Computed values

[optB88-vdW on rev-vdW-DF2 geometries] Cu(111) (clean surface), ordered monolayer of the phosphonic acid C10H6F17O3P (R-PO(OH)2 → RPO3* + H2, R = 1H,1H,2H,2H-perfluorodecyl), 3.64 molecules per nm², 2 per cell (remark: not checked against measurements; noisy by about 0.05 eV): work function of the uncoated surface = 5.06 eV
[PBE0-D3(BJ)/SMD//B3LYP-D4 with no outer waters] aqueous conversion of [Cu(C2HO4)(H2O)2] (roughly seesaw, singlet, ligand bound by 2 carboxyl O, protonated at carboxyl O) to [Cu(C2HO4)(H2O)] (T-shaped, singlet, ligand bound by 2 carboxyl O, protonated at carboxyl O), balanced by liquid water; ligand, in any protonation state: oxalate (remark: not checked against measurements): standard Gibbs energy change at 25 °C = -4.5 kJ/mol
[scalar-relativistic LDA] pair of neutral H and Se atoms in vacuum, lowest electronic state found, head-on collision, by centre-of-mass energy (remark: not checked against measurements): distance of closest approach (at 1 eV) = 1.021 Å, distance of closest approach (at 3 eV) = 0.966 Å, distance of closest approach (at 10 eV) = 0.845 Å, distance of closest approach (at 30 eV) = 0.677 Å, distance of closest approach (at 100 eV) = 0.4609 Å, distance of closest approach (at 300 eV) = 0.2948 Å
[GGA-PBEsol] CaAl2 (Fd-3m), randomly distributed Ca vacancies, 5.9 per 100 lattice sites, or 18% of the Ca sites: shortest distance from Ca to the nearest Ca = 3.40 Å, shortest distance from Ca to the nearest Al = 3.15 Å, shortest distance from Al to the nearest Al = 2.69 Å